ordered Mo0.5W0.5O3 in P4mm, tetragonal / PET-OMat-S (machine-learned potential) (remark: doubtful: the cell and its end members may not have kept one structure) / WO3–MoO3 mixing energy (P4/nmm endmembers as reference): 8.453 meV per atom